Simulation summary

Within HSE06, ordered Mg0.25Hg0.75S [C2/m] (on the lattice of MgHg3Se4) is found to have a computed Eg of 1.5 eV. BaAl2TiO6 [R-3] was studied in DD-r2SCANH, where its computed Eg equals 6.5 eV. BaRuO4 [I41/amd] was studied in r2SCANh, where its computed Eg equals 2.1 eV. YRu3AlP [P-6m2] was studied in PBEsol+DMFT, where its computed Eg equals 0.0 eV.